At the r2SCAN meta-GGA level, FeAlO₄ [P2₁/c] (remark: not the ground state) shows a Voigt–Reuss–Hill shear modulus of 129.7 GPa, an aggregate Young's modulus Y (VRH) of 327.3 GPa, a maximum atom-resolved spin moment of 2.220 Bohr magnetons, a VRH Poisson's ratio of 0.262, a polycrystalline P-wave velocity of 9.398 km/s and a S-wave velocity of the polycrystalline material of 5.335 km/s.